Computed values

ordered W0.25Mo0.75N (P-6m2) / MS2 / electronic DOS in a window of about ±0.2 eV centered on the Fermi energy: 0.327 states/eV per atom